Calculated properties

Formula, Symmetry, Case, Functional, Remark, Result
Y2CBr2, R-3m, under +3.6% shear between [11-20] and [0001], BEEF-vdW, -, softest optical mode frequency at q = 0 (negative if unstable) 72.93 1/cm
Sc2GeSe, C2/m, -, SG4, -, cell volume per atom 20 A^3/atom
RbKTe, P4/nmm, -, HSE, -, computed energy band gap 2.6 eV
Ta2Nb2CN3, Amm2, -, GGA-PBEsol, without LO-TO splitting, highest Γ-point phonon frequency 660 1/cm
Ga7AsSb6, R3m, -, GGA-PBEsol, -, ΔEf -0.1 eV/atom
NbRuIrCo, Pmmm, -, r²SCAN, -, cell parameter a 3.763 Å; lattice parameter b 3.793 Å; c 3.854 Å; crystallographic density Dx 13.44 g/cm3; ⟨dNN⟩ 2.672 Å; shortest center-to-vertex distance in the Ru coordination polyhedron 2.672 Å
CoAl5, I4/mcm, -, r²SCAN, -, density of states within about 0.4 eV of the Fermi energy 0.288 states/eV per atom
Sr2CaAg3, P4/mmm, -, r²SCAN, -, resistivity ρ at 300 K 19 uOhm cm
P2Se, P2_1/m, biaxially strained by +1.5% in the (001) plane, PET-MAD-S 1.6+D3(BJ) (machine-learned potential), without LO-TO splitting, highest Γ-point phonon frequency 417 1/cm
IrPtSn4, P4/mmm, "+1.6% (001) biaxial strain, out-of-plane dimension fixed", SG4, -, softest optical mode frequency at q = 0 (negative if unstable) 81.10 1/cm
SrMgO4, C2, -, r2SCAN+D3(BJ)-ATM, -, ΔEf -1.9 eV/atom
MgPdO3, R-3, -, GGA-PBEsol, -, static refractive index n(0) averaged over directions 2.686
PdFeOTe, P4/nmm, at a pressure of 4.5 GPa, mBEEF, doubtful: it relaxed to a cell whose proportions differ from the given one's by over 8%, computed energy band gap 0.0 eV
FePdNi, I4mm, -, GGA-PBEsol, without LO-TO splitting, highest Γ-point phonon frequency 280 1/cm
Zr2CrPt, Cmmm, -, GGA-PBEsol, doubtful: it relaxed to a cell whose proportions differ from the given one's by over 8%, computed energy band gap 0.0 eV
In2BiSbSe4Te2, Cm, -, rVV10, -, cell volume per atom 30 A^3/atom
TaW, Cmm2, -, HLE17, -, density of states within about 0.2 eV of the Fermi energy 0.747 states/eV per atom
ordered Cd0.6Mg0.4S0.8Te0.2, R3m, -, TM, -, computed direct band gap 0.730 eV
ZnZrNi2, P4/mmm, -, TPSS, -, ΔEf -0.3 eV/atom
CaIr2O6, P-31m, -, LDA, -, net spin moment 0.2 μB/atom
ordered NaAlS1.5Te0.5, C2, -, vdW-DF3-opt2, doubtful, hole effective mass (harmonic mean over directions) 1.508 m0
ZrTi2SnS8, P2/m, -0.75% biaxial strain in the (001) plane, rVV10, -, density of states within about 0.4 eV of the Fermi energy 0.161 states/eV per atom; elastic strain energy 1.031 meV per atom; average in-plane stress (tensile positive) -1.090 GPa
Ga2Al4P3Sb3, P3m1, -, GGA-PBEsol, doubtful, phonon thermal conductivity along the c-axis at 300 K 7.836 W/(m K)
Ni2Ta4S7O5, Amm2, -, HSE12, -, maximum local spin moment 1.126 μ_B
cobalt metaborate (CoB2O4), C2/c, -, r²SCAN, not the ground state, maximum local spin moment 2.653 μ_B
Sr2LaBiO6, R-3, -, LDA, doubtful: it includes the strain energy of another functional's geometry, ΔEf -2.7 eV/atom
anti-Ruddlesden–Popper Ca4Bi2O, -, -, evGW0@r2SCAN, -, computed energy band gap 2.0 eV
CuIr3, Cmmm, -, PET-MAD-S 1.6 (machine-learned potential), -, softest optical mode frequency at q = 0 (negative if unstable) 62.07 1/cm
ZnMoN2, P63/mmc, -1.5% biaxial strain in the (10-10) plane, PET-MAD-S 1.6+D3(BJ) (machine-learned potential), -, cell volume per atom 9 A^3/atom
SrNiF6, R-3m, "-4.5% (11-20) biaxial strain, out-of-plane dimension fixed", r²SCAN, -, ⟨dNN⟩ 1.849 Å; shortest center-to-vertex distance in the Ni coordination polyhedron 1.752 Å; maximum first-shell bond length around nickel 1.758 Å
InBi2Te, P-1, -, PET-OMat-S (machine-learned potential), -, Debye temperature (elastic) 110.2 K
KSe4S4, I-4, -, r2SCAN+D4, -, density of states within about 0.4 eV of the Fermi energy 0.391 states/eV per atom